Calculations on CsGeF3 (P21/m) with mBJ yield an average electron effective mass of 1.72 m0.

Calculations on Ba2SrWO6 (I4/m) with r2SCAN meta-GGA yield an average electron effective mass of 0.84 m0.

Calculations on Ga3BP4 (Pmm2) with r2SCAN meta-GGA (remark: doubtful) yield an average electron effective mass of 0.39 m0.

Calculations on CuHg2AlTe4 (I-42m) with r2SCAN meta-GGA yield an average electron effective mass of 0.05 m0.

With DFT (PBEsol), we obtain for LuTaO4 (I41/a) (remark: doubtful: two programs disagree under PBEsol) an average electron effective mass of 1.92 m0.

Calculations on GaAl4As5 (I-4) with AM05 (remark: doubtful) yield an average electron effective mass of 0.32 m0.

Calculations on Fr2GeCl4 (I4/mmm) with DFT (PBEsol) yield an average electron effective mass of 0.25 m0.

With DFT (PBEsol), we obtain for AgNaSn2F6 (R3) an average electron effective mass of 0.83 m0.

Calculations on Rb2CuAgZn2Se4 (C2/m) with DFT (PBEsol) yield an average electron effective mass of 0.24 m0.

Calculations on Sn3SiS4Te4 (P1) with r²SCAN+D3(BJ) yield an average electron effective mass of 0.58 m0.

Calculations on Ba2AsCl (R-3m) with DFT (PBEsol) yield an average electron effective mass of 0.43 m0.

With SCAN+rVV10, we obtain for Na2Ta2SeS3 (P3m1) an average electron effective mass of 0.50 m0.

Calculations on Ba3SrO8 (Immm) with r²SCAN+D3(BJ) yield an average electron effective mass of 0.60 m0.

With DFT (PBEsol), we obtain for NaPbSeI (R3m) an average electron effective mass of 0.44 m0.

With DFT (PBEsol), we obtain for ScGeNO2 (Imma) an average electron effective mass of 0.93 m0.

With DFT-LDA, we obtain for Mg2TiGeO6 (R3) an average electron effective mass of 1.37 m0.